First-principles data

monoclinic hafnium oxide, strontium–indium complex (Sr_Hf–In_Hf)
functional: hybrid DFT (HSE06)
remark: the host may rearrange around In_Hf–Sr_Hf(0)
μ_spin(q = 0): 1 Bohr magnetons

α-quartz silica, oxygen–carbon complex (O_i–C_Si)
functional: hybrid DFT (HSE06)
remark: C_Si–O_i(-2) is lower with its parts further apart
μ_spin(q = -2): 0 Bohr magnetons